DFT results

O-substituted 3C-SiC (F-43m) at a doping level of 3.0×10²¹ atoms/cm³ (6.25% of Si lattice positions), periodic neutral dopants on C$_{2v}$ sites, pristine r2SCAN cell, no SOC by TASK on r2SCAN geometries (remark: not checked against measurements) => total magnetic moment per dopant 2 Bohr magnetons, magnetic moment of the oxygen atom 0.14 Bohr magnetons, magnetic moment on the atoms neighboring O 0.86 Bohr magnetons
W-doped Zn$_2$SnO$_4$ (P$_{4122}$) with 6.25% of the Sn sites substituted (7.7×10²⁰ cm⁻³), non-SOC calculation, ordered array of neutral impurities, host at its undoped r2SCAN lattice constants by DFT-r2SCAN (remark: not checked against measurements; dopant states pin the Fermi level, so the carrier count is an estimate) => total magnetic moment per dopant 1.02 Bohr magnetons, magnetic moment of the tungsten atom 0.77 Bohr magnetons, magnetic moment on the atoms neighboring W 0.05 Bohr magnetons